Simulation summary

| compound | symmetry | functional | remark | mixing enthalpy with respect to C2/m Ac4N2O3 and C2/m Ac4N2Se3 [meV per atom] |
|---|---|---|---|---|
| Ac4N2OSe2 | Cm | r²SCAN | doubtful: the cell and its end members may not have kept one structure | 10.82 |
| Ac4N2O2Se | C2/m | GGA-PBEsol | doubtful: the cell and its end members may not have kept one structure | 62.53 |